DFT results

Ta3AlC2(0001) grown on GaP(110) by r2SCAN+rVV10 → minimum distance across the interface d_min 2.48 angstrom, dipole potential step across the interface 0.695 eV
Zn3P2(100) grown on ZrOS(110) by r2SCAN+rVV10 → ideal work of separation 1.30 J/m², minimum distance across the interface d_min 2.05 angstrom, dipole potential step across the interface 0.397 eV